Computed values

- TlMnVF6 (space group #5): r2SCAN+U net magnetization 0.53 T
- Na2CrZrSe4 (space group P2/m): r2SCAN net magnetization 0.26 T, electron spin polarisation at εF 83 %